First-principles data

Compound & System & Method & Remark & ¹⁷O quadrupole coupling C_Q (eQV_zz/h) [MHz] \\
\hline
amorphous In-Ga-Zn-O (In:Ga:Zn = 3:1:1) & O atom (bonded to 2 In and 2 Zn at 1.99 to 2.17 Å), non-defective cell, melt-quench realization 3 & r²SCAN with semicore states & such values missed their lab check; a learned potential made the glass & 3.09 \\